* Hf3Zr3FeBi2 (space group P31m), Ti substituting for Zr, 1 in 9: PET-OMat-S (machine-learned potential) substitutional energy 0.43 eV
* W3MoSe4Te4 (space group P-6m2), Sb incorporated on the Mo sublattice, 1 in 4: HSE06 (remark: doubtful: it includes the strain energy of another functional's geometry) substitutional energy 4.17 eV
* Y3Pd2Sn3 (space group P31m), Pt incorporated on the Pd sublattice, 1 in 6: HSE06 substitutional energy -0.52 eV
* Pb6STe5 (space group P-3m1), Bi incorporated on the Pb sublattice (site 2 of 3), 1 in 24: r2SCAN (remark: doubtful) substitutional energy 1.18 eV
* beta-gallium telluride, Fe incorporated on the Te sublattice, 1 in 16: rVV10 substitutional energy 3.47 eV
* Ge2SnTe4 (space group P-1), Bi substituting for Ge, 1 in 10: optB86b-vdW (remark: doubtful: it includes the strain energy of another functional's geometry) substitutional energy -0.16 eV
* CeIrIn5 (space group P4/mmm), Mn incorporated on the Ir sublattice, 1 in 4: vdW-DF-cx (remark: doubtful: it includes the strain energy of another functional's geometry) substitutional energy 1.50 eV
* famatinite (Cu3SbS4), Zr incorporated on the Sb sublattice, 1 in 4: PBEsol substitutional energy -3.41 eV
* Mo3ReS6Te2 (space group P1), Cl incorporated on the S sublattice (site 6 of 6), 1 in 12: r2SCAN+D3(BJ) substitutional energy 0.67 eV
* Sr2Rh5Sb4 (space group Fmmm), Bi substituting for Sb, 1 in 12: PBEsol substitutional energy 0.81 eV
* gamma-Ge3N4 (space group Fd-3m), Ta substituting for Ge (4-fold site), 1 in 12: r2SCAN+D3(BJ)-ATM substitutional energy -0.57 eV
* TaW3S4Se4 (space group Cm), Cl incorporated on the Se sublattice (site 4 of 4), 1 in 8: SCAN+rVV10 (remark: doubtful: it includes the strain energy of another functional's geometry) substitutional energy -1.05 eV